Within MACE-MPA-0+D3(BJ) (machine-learned potential), Y3Sc4N7 (No. 160) is found to have a volume of 12.6 Å³/atom. Within r²SCAN, η-Hf3N2 (No. 166) ((0001) biaxial strain, ε = +2%) is found to have a relative change in the (0001) interplanar spacing of -1.161 %.